First-principles data

WNb₅ (C2/m) by HSEsol -> density of states within about 0.4 eV of the Fermi level 0.997 states/eV per atom
Nb4WSe10 (Cm), neutral Nb vacancy (site 4 of 4), 45-atom cell by r²SCAN -> density of states within about 0.4 eV of the Fermi level 0.573 states/eV per atom
HfNb2Ti3C6 (C2/m), Si substituting for C (site 2 of 2), 1 in 18 by r²SCAN+SOC -> density of states within about 0.4 eV of the Fermi level 0.276 states/eV per atom
Pt₂Co₅Rh (I4/mmm), neutral point defect Rh(Co) (next to 6 Co, 4 Pt and 2 Rh), 32-atom cell by r²SCAN -> density of states within about 0.4 eV of the Fermi level 0.876 states/eV per atom, spin polarisation near the Fermi level -64.04 %, net spin moment of the cell 46.9 μB, largest spin moment on one atom 2.184 μB
Al₂Ru₃Ta (P4/mmm), point defect Hf(Ta), 1 in 4 by LDA -> density of states within about 0.4 eV of the Fermi level 0.481 states/eV per atom
Zr₄BN₂ (Cmcm), point defect O(N), 1 in 12 by MGGAC -> density of states within about 0.4 eV of the Fermi level 0.362 states/eV per atom
Zn₃Zr₄Hf (P4/mmm), point defect Ti(Zr) (next to 4 Hf, 4 Zn and 4 Zr), 1 in 16 by PBEsol (remark: doubtful: it relaxed to a cell whose proportions differ from the given one's by over 8%) -> density of states within about 0.4 eV of the Fermi level 0.839 states/eV per atom
ZrHfY₄C₆ (C2/m) by PBEsol -> density of states within about 0.4 eV of the Fermi level 0.620 states/eV per atom, energy of mixing from Y2ZrC3 and Y2HfC3 in the P-3m1 structure 0.528 meV/atom